Computed values

| Compound | Symmetry | System | Method | Remark | Magnetic moment [μB per atom] |
|---|---|---|---|---|---|
| trigonal MnFe<sub>5</sub> | P-3m1 | +1.5% biaxial strain in the (0001) plane, other dimensions held | DFT (LDA) | - | 1.8 |
| rhombohedral CuCl<sub>2</sub> | R-3m | - | PBE+D4 | - | 0.3 |
| MnFeNi6 | P4/mmm | -1.5% biaxial strain in the (110) plane | DFT-PBEsol | - | 1.2 |
| LiHFePO5 | P-1 | spins alternating (001) planes | DFT-PBE | - | 0.0 |
| CoFePt6 | I4/mmm | - | DFT-PBE | - | 0.0 |
| trigonal Cu<sub>2</sub>Co<sub>3</sub> | P-3m1 | - | DFT-PBE | - | 1.0 |
| tetragonal Ni<sub>9</sub>GaAl<sub>2</sub> | P4/mmm | +3% uniaxial strain along [100] | DFT-PBE | - | 0.2 |
| monoclinic MoMnN | P2/c | - | DFT-PBE | - | 0.7 |
| orthorhombic CrMnP<sub>2</sub> | Pnnm | - | DFT-PBEsol | - | 0.1 |
| Ag2HgV2O7 | P-421m | - | PBE+U | - | 0.0 |
| cubic CoPtAgAl | F-43m | - | AM05 | doubtful | 0.1 |
| Mn10Fe2InGa3 | Pm | - | DFT-PBE | - | 0.6 |
| tetragonal Pb<sub>2</sub>FeNbO<sub>6</sub> | P4/mmm | -1.6% biaxial strain in the (001) plane | DFT-PBEsol | - | 0.4 |
| BaCa2V2O7 | Cmcm | - | DFT-r2SCAN | - | 0.0 |
| hexagonal CsRb<sub>2</sub>Fe<sub>3</sub>F<sub>9</sub> | P6<sub>3</sub>/mmc | - | DFT-r2SCAN | - | 0.0 |
| hexagonal VNbC<sub>2</sub> | P-6m2 | at 5 GPa | DFT-r2SCAN | doubtful: the cells may be in different spin or electronic states, so their differences needn't come from the stated change | 0.2 |
| rhombohedral FeNiC<sub>2</sub>O<sub>6</sub> | R-3 | - | RPBE | not the ground state | 0.6 |
| monoclinic Mn<sub>2</sub>SiTeO<sub>7</sub> | Cm | -0.8% biaxial strain in the (001) plane | DFT-PBEsol | - | 0.7 |
| rhombohedral TiVO<sub>3</sub> | R3c | -2% biaxial strain in the (10-10) plane | DFT-PBE | - | 0.0 |
| monoclinic FeCo<sub>2</sub>Ni | P2/m | - | SCAN | - | 1.7 |
| cubic NiZrF<sub>6</sub> | Fm-3m | - | DFT-PBEsol | - | 0.2 |
| orthorhombic BaCaRu<sub>2</sub>O<sub>6</sub> | Imm2 | on the lattice of BaSrRu2O6 | DFT-HSE06 | - | 0.4 |
| rhombohedral InFe<sub>3</sub>O<sub>6</sub> | R3 | +3% biaxial strain in the (0001) plane | DFT (LDA) | - | 0.5 |
| AuCo2Sn | P-6m2 | - | DFT-r2SCAN | - | 0.7 |
| tetragonal RbCuAlN<sub>2</sub> | P-4m2 | -0.5% biaxial strain in the (001) plane | DFT (LDA) | - | 0.2 |
| ZnFeO2 | P4/mmm | - | DFT-PBE | - | 1.0 |
| cubic CoNiCuAl | F-43m | - | RPBE | not the ground state | 0.3 |
| tetragonal TaVSe<sub>5</sub> | I4mm | at 1 GPa | DFT-PBEsol | - | 0.0 |
| NaMnIrO4 | P4322 | - | PBE+U | - | 0.4 |
| KTiOSe | Pmm2 | - | LAK | - | 0.2 |
| orthorhombic Sc<sub>3</sub>Fe<sub>2</sub>Ge<sub>3</sub> | Cmcm | - | DFT-PBE | - | 0.0 |
| MnHg3OF6 | P63mc | - | DFT-r2SCAN | - | 0.5 |